Simulation summary

[DFT (r2SCAN)] Al2Ca3 in C2/c: compression modulus = 34 GPa
[DFT (r2SCAN)] Ir3Ag2O8 in C2/m: compression modulus = 84 GPa
[DFT (r2SCAN)] BiSn4In in C2/m: compression modulus = 34 GPa
[r²SCAN+rVV10] La2SrAs3 in P-3m1: compression modulus = 58 GPa